First-principles data

With r2SCAN+rVV10, we obtain for the band of the rock of CH3 bonded to Si (the 3rd highest in wavenumber of 4 such; one mode per cell) at the reacting site after the step O-H* + SiMe3Cl → O-SiMe2Cl* + CH4 on hydroxylated α-cristobalite SiO2(101) (single silanols, 4.9 OH/nm²) (1.6 nm² per periodic cell) (remark: such values missed their lab check in r2SCAN+rVV10; the product may have lower forms) a harmonic vibrational frequency of 751 cm^-1 and a harmonic frequency ω of the deuterated analog (D for H) of 583 cm^-1.
With GGA-PBEsol, we obtain for the band of the antisymmetric deformation of CH3 bonded to Si (mixed with the antisymmetric deformation of CH3 bonded to N; 4 modes per cell) at the reacting site after the step O-H* + SiMe2(NMe2)2 → O-SiMe2(NMe2)* + HNMe2 on hydroxylated α-Al2O3(0001) with a bridging OH density of 15.3 nm⁻² (1.4 nm² per periodic cell) (remark: such values missed their lab check in r2SCAN+rVV10; the product may have lower forms) a harmonic vibrational frequency (intensity-weighted average) of 1402 cm^-1.
Calculations on N on Ge's site next to P on Ge's site in diamond-cubic Ge (Fd-3m) (at the measured lattice, charge 0, C3v symmetry, local vibrational mode: the 2nd highest of 3, 2-fold degenerate) with HSE yield a vibrational wavenumber in the harmonic approximation using a cell with 64 sites and a single k point of 361 cm^-1.
With ωB97X-D3(BJ), we obtain for gaseous HOF⁻ (doublet, in loosely held pieces, anion of: hypofluorous acid) a harmonic vibrational frequency of mode 1 of 4 (ascending order) of 471 cm^-1, a harmonic vibrational frequency of mode 2 of 4 (ascending order) of 995 cm^-1, a harmonic vibrational frequency of mode 3 of 4 (ascending order) of 997 cm^-1 and a harmonic vibrational frequency of mode 4 of 4 (ascending order) of 1718 cm^-1.
Calculations on P on Si's site next to interstitial H in 4H-SiC (P63mc) (4H polytype, charge 0, Cs symmetry, local vibrational mode: the 2nd highest of 5) with PBEsol at r2SCAN's lattice yield a harmonic frequency of 1454 cm^-1.
With HSE06 at r2SCAN's lattice, we obtain for the H_i defect in monoclinic Ga2O3 (charge +1, Cs symmetry, local vibrational mode: the 3rd highest of 3, a bend or wag of H across its bond to O) a harmonic frequency of 1372 cm^-1.
With ωB97X-D3(BJ), we obtain for gaseous InF2Br (name: bromodifluoroindium) a harmonic vibrational frequency of mode 1 of 6 (ascending order) of 89 cm^-1, a harmonic vibrational frequency of mode 2 of 6 (ascending order) of 125 cm^-1, a harmonic vibrational frequency of mode 3 of 6 (ascending order) of 136 cm^-1, a harmonic vibrational frequency of mode 4 of 6 (ascending order) of 287 cm^-1, a harmonic vibrational frequency of mode 5 of 6 (ascending order) of 620 cm^-1 and a harmonic vibrational frequency of mode 6 of 6 (ascending order) of 627 cm^-1.
With ωB97X-D3(BJ), we obtain for gaseous SnO(OH)⁺ (singlet, rearranged, cation of: hydroxooxotin) a harmonic vibrational frequency of mode 1 of 6 (ascending order) of 300 cm^-1, a harmonic vibrational frequency of mode 2 of 6 (ascending order) of 576 cm^-1, a harmonic vibrational frequency of mode 3 of 6 (ascending order) of 615 cm^-1, a harmonic vibrational frequency of mode 4 of 6 (ascending order) of 933 cm^-1, a harmonic vibrational frequency of mode 5 of 6 (ascending order) of 1269 cm^-1 and a harmonic vibrational frequency of mode 6 of 6 (ascending order) of 3737 cm^-1.
With r2SCAN+rVV10, we obtain for the band of the antisymmetric Zr-F stretch of F bonded to three Zr (mixed with the Zr-F stretch of F bonded to two Zr; 3 modes per cell) on fluorinated monoclinic ZrO2(-111), with 18.0 F per nm² (1.3 nm² per periodic cell) (remark: such values missed their lab check in r2SCAN+rVV10) a harmonic vibrational frequency (intensity-weighted average) of 512 cm^-1.
With GGA-PBEsol, we obtain for the band of the rock of PH2 bonded to Si (one mode per cell) at the reacting site after the step PH3(g) → PH2* + H* (at two bonded surface atoms (bare Si and bare Si)) on Si(110) slab with H atoms on the remaining surface sites (1.3 nm² per periodic cell) (remark: the product may have lower forms) a harmonic vibrational frequency of 657 cm^-1.
With r²SCAN, we obtain for a v_Ga-H_i pair in GaN (charge -1, C1 but nearly Cs symmetry, local vibrational mode: the 2nd highest of 4, a bend or wag of H across its bond to N) a harmonic frequency of 1053 cm^-1, a harmonic LVM frequency ω after D-for-H substitution at the defect of 791 cm^-1 and a harmonic frequency ω with nitrogen-15 substituted for one nitrogen-14 atom at a distance of 1.03 Å from the defect's hydrogen of 1051 cm^-1.
With HSE06 at r2SCAN's lattice, we obtain for a v_O-H_i pair in zircon-type HfSiO4 (charge -1, C1 symmetry, local vibrational mode: the highest of 2) a harmonic frequency of 1560 cm^-1.
With r2SCAN+rVV10, we obtain for the band of the symmetric C-H stretch of CH2 bonded to C and S (one mode per cell) at the reacting site after the step EtSH → SEt* + H* (EtSH dissociates at a bond to H) on pristine Mo(110) slab (1.1 nm² per periodic cell) (remark: such values missed their lab check in r2SCAN+rVV10; the product may have lower forms) a harmonic vibrational frequency of 3043 cm^-1, a Morse-estimated fundamental ν_01 of 2912 cm^-1 and a harmonic frequency ω of the deuterated analog (D for H) of 2210 cm^-1.
Calculations on gaseous LaFCl2⁺ (doublet, cation of: dichlorofluorolanthanum) with ωB97X-D3(BJ) yield a harmonic vibrational frequency of mode 1 of 6 (ascending order) of 67 cm^-1, a harmonic vibrational frequency of mode 2 of 6 (ascending order) of 84 cm^-1, a harmonic vibrational frequency of mode 3 of 6 (ascending order) of 218 cm^-1, a harmonic vibrational frequency of mode 4 of 6 (ascending order) of 235 cm^-1, a harmonic vibrational frequency of mode 5 of 6 (ascending order) of 338 cm^-1 and a harmonic vibrational frequency of mode 6 of 6 (ascending order) of 606 cm^-1.
With HSE06 at r2SCAN's lattice, we obtain for a Mg_Sc-N_O pair in bixbyite Sc2O3 (charge +2, C1 symmetry, local vibrational mode: the only one, mainly a stretch of O-N) (remark: its lab check passed, but had no case like this) a harmonic frequency of 1511 cm^-1.
Calculations on a C_O-Lu_Hf pair in m-HfO2 (charge 0, at a 3-fold site of O, C1 symmetry, local vibrational mode: the only one) with PBEsol at r2SCAN's lattice (remark: its lab check passed, but had no case like this) yield a harmonic frequency of 897 cm^-1.
With rev-vdW-DF2, we obtain for the band of the Ti-F stretch of F bonded to Ti (mixed with the motion of the slab's own bonds; one mode per cell) on fluorinated rutile TiO2(110), with 5.2 terminal F and 5.2 bridging F per nm² (1.1 nm² per periodic cell) (remark: such values missed their lab check in r2SCAN+rVV10; one of several forms of this termination) a harmonic vibrational frequency of 744 cm^-1.
Calculations on a Mg_Si-H_i pair in β-Si3N4 (charge -1, C1 symmetry, local vibrational mode: the highest of 3 found about its light atoms, mainly a stretch of N-H) with HSE06 at r2SCAN's lattice (remark: further local modes may be missing; rough, as the stretch pulls hard on its neighbours) yield a harmonic frequency of 3011 cm^-1.
With ωB97X-D3(BJ), we obtain for gaseous PbOF2 (name: difluorooxolead) a harmonic vibrational frequency of mode 1 of 6 (ascending order) of 83 cm^-1, a harmonic vibrational frequency of mode 2 of 6 (ascending order) of 135 cm^-1, a harmonic vibrational frequency of mode 3 of 6 (ascending order) of 176 cm^-1, a harmonic vibrational frequency of mode 4 of 6 (ascending order) of 567 cm^-1, a harmonic vibrational frequency of mode 5 of 6 (ascending order) of 596 cm^-1 and a harmonic vibrational frequency of mode 6 of 6 (ascending order) of 724 cm^-1.
With r²SCAN, we obtain for Li on Zn's site next to interstitial H in wurtzite ZnO (P63mc) (charge 0, C3v symmetry, local vibrational mode: the 5th highest of 5, 2-fold degenerate, in a phonon gap) (remark: its lab check passed, but had no case like this) a harmonic frequency of 325 cm^-1, a harmonic LVM frequency ω after D-for-H substitution at the defect of 313 cm^-1 and a harmonic vibrational wavenumber after ⁷Li → ⁶Li substitution of the defect Li atom of 327 cm^-1.
With r²SCAN, we obtain for B on Si's site next to a vacancy of Si in zinc-blende SiGe (F-43m) (an ordered alloy, charge -1, Cs symmetry, local vibrational mode: the 3rd highest of 3, mainly a stretch of Ge-B) (remark: a nearby empty level may soften the modes too much; another spin is lower in r2SCAN) a harmonic frequency of 483 cm^-1, a vibrational wavenumber in the harmonic approximation using a cell with 64 sites and a single k point of 500 cm^-1 and a harmonic LVM frequency for ¹⁰B instead of ¹¹B at the defect B site of 504 cm^-1.
With ωB97X-D3(BJ), we obtain for gaseous CFClI⁺ (singlet, cation of: chlorofluoroiodomethyl radical) a harmonic vibrational frequency of mode 1 of 6 (ascending order) of 231 cm^-1, a harmonic vibrational frequency of mode 2 of 6 (ascending order) of 343 cm^-1, a harmonic vibrational frequency of mode 3 of 6 (ascending order) of 523 cm^-1, a harmonic vibrational frequency of mode 4 of 6 (ascending order) of 558 cm^-1, a harmonic vibrational frequency of mode 5 of 6 (ascending order) of 1074 cm^-1 and a harmonic vibrational frequency of mode 6 of 6 (ascending order) of 1366 cm^-1.
With ωB97X-D3(BJ), we obtain for gaseous RhS2⁻ (singlet, anion of: rhodium disulfide) (remark: a ground state's spin is unsure; lacks the spin-orbit correction) a harmonic vibrational frequency of mode 1 of 3 (ascending order) of 105 cm^-1, a harmonic vibrational frequency of mode 2 of 3 (ascending order) of 484 cm^-1 and a harmonic vibrational frequency of mode 3 of 3 (ascending order) of 514 cm^-1.
With ωB97X-D3(BJ), we obtain for gaseous O2CH (name: the neutral radical of the formato ligand) a harmonic vibrational frequency of mode 1 of 6 (ascending order) of 340 cm^-1, a harmonic vibrational frequency of mode 2 of 6 (ascending order) of 924 cm^-1, a harmonic vibrational frequency of mode 3 of 6 (ascending order) of 1020 cm^-1, a harmonic vibrational frequency of mode 4 of 6 (ascending order) of 1189 cm^-1, a harmonic vibrational frequency of mode 5 of 6 (ascending order) of 1819 cm^-1 and a harmonic vibrational frequency of mode 6 of 6 (ascending order) of 2625 cm^-1.